DFT results

HSE06 predicts that AsGaIn≡As• near Al$_2$O$_3$ on As-terminated In$_{0.5}$Ga$_{0.5}$As(001) (1.4 Å into the In0.5Ga0.5As from interface 2, the lower As-terminated (001) face of In0.5Ga0.5As against Al2O3, total charge 0, reaction: among the atoms of As-Cl + H2O, a step that breaks As-Cl, Al-O, Al-O and O-H and forms As-O, O-H, O-Al, Al-Cl and Al-O) (remark: one path at one site in one model; an end point may not be fully relaxed; not checked against measurements) has an energy of the final state with respect to the neutral passivated site alone and a free H$_2$O molecule of 0.89 eV.
RPBE predicts that an unsaturated bond on a Si atom bonded to three other Si atoms, close to the interface of HfO$_2$ on Si(001) (0.7 Å into the Si from interface 2, the lower (001) face of Si against HfO2, total charge 0, reaction: Si-F + H2O → Si-OH + HF) (remark: one path at one site in one model; an end point may not be fully relaxed; the path dips below its end; not checked against measurements) has an energy of the final state with respect to the neutral passivated site alone and a free H$_2$O molecule of 0.32 eV.
HSE06 predicts that a Si dangling bond back-bonded to three O atoms near the interface of SiO$_2$ on Si$_{0.5}$Ge$_{0.5}$(001) strained to Si (3.6 Å into the amorphous SiO2 from interface 2, total charge 0, reaction: Si-F + H2O → Si-OH + HF) (remark: one path at one site in one model; the products have a lower arrangement; not checked against measurements) has an energy of the final state with respect to the neutral passivated site alone and a free H$_2$O molecule of 0.63 eV.
RPBE predicts that a dangling bond of O3≡Si• type near the Si(001)/SiO$_2$ interface (3.1 Å into the amorphous SiO2 from interface 1, total charge 0, reaction: Si-Cl + H2O → Si-OH + HCl) (remark: one path at one site in one model; the products have a lower arrangement; not checked against measurements) has an energy of the final state with respect to the neutral passivated site alone and a free H$_2$O molecule of 0.30 eV.